Relaxed structures from a DFT study of N2 adsorbed on Ir(111) precovered with 1.9 (EtCp) per nm²

They can include metastable forms and reference structures, such as a clean host or a free molecule. Learned potentials proposed many of the starting structures, and made any amorphous part.

A slab (C21H27Ir150), relaxed in rev-vdW-DF2 with the first 100 atoms held:
198
Lattice="13.643 0 0 -6.8215 11.8152 0 0 0 30" pbc="T T F"
Ir 1.364 0.788 6
Ir 4.093 0.788 6
Ir 6.821 0.788 6
Ir 9.55 0.788 6
Ir 12.279 0.788 6
Ir 0 3.151 6
Ir 2.729 3.151 6
Ir 5.457 3.151 6
Ir 8.186 3.151 6
Ir 10.914 3.151 6
Ir -1.364 5.514 6
Ir 1.364 5.514 6
Ir 4.093 5.514 6
Ir 6.822 5.514 6
Ir 9.55 5.514 6
Ir -2.729 7.877 6
Ir 0 7.877 6
Ir 2.729 7.877 6
Ir 5.457 7.877 6
Ir 8.186 7.877 6
Ir -4.093 10.24 6
Ir -1.364 10.24 6
Ir 1.364 10.24 6
Ir 4.093 10.24 6
Ir 6.822 10.24 6
Ir 0 0 8.228
Ir 2.729 0 8.228
Ir 5.457 0 8.228
Ir 8.186 0 8.228
Ir 10.914 0 8.228
Ir -1.364 2.363 8.228
Ir 1.364 2.363 8.228
Ir 4.093 2.363 8.228
Ir 6.822 2.363 8.228
Ir 9.55 2.363 8.228
Ir -2.729 4.726 8.228
Ir 0 4.726 8.228
Ir 2.729 4.726 8.228
Ir 5.457 4.726 8.228
Ir 8.186 4.726 8.228
Ir -4.093 7.089 8.228
Ir -1.364 7.089 8.228
Ir 1.364 7.089 8.228
Ir 4.093 7.089 8.228
Ir 6.821 7.089 8.228
Ir -5.457 9.452 8.228
Ir -2.729 9.452 8.228
Ir 0 9.452 8.228
Ir 2.729 9.452 8.228
Ir 5.457 9.452 8.228
Ir 0 1.575 10.456
Ir 2.729 1.575 10.456
Ir 5.457 1.575 10.456
Ir 8.186 1.575 10.456
Ir 10.914 1.575 10.456
Ir -1.364 3.938 10.456
Ir 1.364 3.938 10.456
Ir 4.093 3.938 10.456
Ir 6.822 3.938 10.456
Ir 9.55 3.938 10.456
Ir -2.729 6.301 10.456
Ir 0 6.301 10.456
Ir 2.729 6.301 10.456
Ir 5.457 6.301 10.456
Ir 8.186 6.301 10.456
Ir -4.093 8.665 10.456
Ir -1.364 8.665 10.456
Ir 1.364 8.665 10.456
Ir 4.093 8.665 10.456
Ir 6.821 8.665 10.456
Ir -5.457 11.027 10.456
Ir -2.729 11.027 10.456
Ir 0 11.027 10.456
Ir 2.729 11.027 10.456
Ir 5.457 11.027 10.456
Ir 1.364 0.788 12.684
Ir 4.093 0.788 12.684
Ir 6.821 0.788 12.684
Ir 9.55 0.788 12.684
Ir 12.279 0.788 12.684
Ir 0 3.151 12.684
Ir 2.729 3.151 12.684
Ir 5.457 3.151 12.684
Ir 8.186 3.151 12.684
Ir 10.914 3.151 12.684
Ir -1.364 5.514 12.684
Ir 1.364 5.514 12.684
Ir 4.093 5.514 12.684
Ir 6.822 5.514 12.684
Ir 9.55 5.514 12.684
Ir -2.729 7.877 12.684
Ir 0 7.877 12.684
Ir 2.729 7.877 12.684
Ir 5.457 7.877 12.684
Ir 8.186 7.877 12.684
Ir -4.093 10.24 12.684
Ir -1.364 10.24 12.684
Ir 1.364 10.24 12.684
Ir 4.093 10.24 12.684
Ir 6.822 10.24 12.684
Ir 2.729 0.009 14.902
Ir 5.458 0.026 14.913
Ir 8.187 0.002 14.889
Ir -1.367 2.368 14.901
Ir 1.369 2.361 14.9
Ir 4.096 2.366 14.914
Ir 6.81 2.36 14.899
Ir 9.545 2.38 14.914
Ir -0.01 4.72 14.906
Ir 2.746 4.723 14.913
Ir 5.448 4.722 14.91
Ir 8.195 4.718 14.916
Ir 10.91 4.725 14.914
Ir -4.085 7.081 14.899
Ir -1.383 7.077 14.91
Ir 1.365 7.086 14.89
Ir 4.098 7.098 14.898
Ir 6.822 7.104 14.911
Ir -2.733 9.45 14.892
Ir 2.743 9.44 14.908
Ir 5.46 9.447 14.915
Ir 8.167 9.438 14.922
Ir -0.002 9.452 14.892
Ir 4.098 11.813 14.902
Ir 6.818 11.81 14.9
Ir 6.832 3.943 17.044
Ir 5.464 6.297 17.045
Ir 8.17 6.315 17.046
Ir 2.696 11.039 17.05
Ir 8.181 1.547 17.068
Ir 10.906 1.547 17.055
Ir 0.002 1.575 17.066
Ir 1.345 3.955 17.052
Ir 0.028 6.323 17.055
Ir 2.702 6.312 17.065
Ir -4.076 8.673 17.067
Ir -1.361 8.681 17.079
Ir 1.343 8.659 17.074
Ir -5.435 11.04 17.057
Ir -2.725 10.997 17.052
Ir 0.009 11.015 17.072
Ir 5.453 11.055 17.145
Ir 2.713 1.561 17.156
Ir -1.329 3.919 17.163
Ir 5.469 1.543 17.32
Ir 9.535 3.911 17.271
Ir 4.084 3.968 17.26
Ir -2.717 6.322 17.266
Ir 4.063 8.657 17.254
Ir 6.856 8.682 17.34
C 3.223 1.889 19.197
C -1.823 4.202 19.223
C -2.054 5.691 19.247
C 4.204 9.55 19.248
C 5.384 10.467 19.187
C 4.611 1.316 19.35
C 5.556 2.405 19.337
C 3.401 3.374 19.256
C 10.43 3.625 19.263
C 4.804 3.689 19.303
C 9.451 4.679 19.309
C 10.181 5.975 19.303
C 4.66 8.188 19.308
C 6.149 8.207 19.353
C 6.59 9.581 19.357
H -0.208 1.798 19.497
H 2.621 4.029 19.649
H -4.224 8.908 19.579
H 3.239 9.883 19.633
H -5.507 11.041 19.633
H -2.567 11.028 19.581
H -0.033 11.256 19.556
H 10.245 2.624 19.659
H 5.215 4.603 19.736
H -1.292 6.354 19.661
H 4.081 7.367 19.734
H 2.449 1.46 19.849
H 6.551 2.342 19.779
H 8.46 4.582 19.757
H -3.886 6.87 19.752
H 6.706 7.389 19.816
H 5.349 11.359 19.825
C 4.769 0.031 20.128
H 0.139 4.231 20.074
C 7.739 10.146 20.158
C -0.826 3.737 20.284
C -0.617 2.236 20.431
C -4.764 9.203 20.5
C -0.634 11.419 20.472
H 12.085 1.709 20.655
H 8.517 8.294 21.004
H -0.643 10.472 21.031
H 4.19 0.169 21.064
H 6.706 0.359 21.083
H 7.288 10.53 21.096
H 0.092 2.02 21.246
H -4.039 9.693 21.166
H -1.176 4.141 21.257
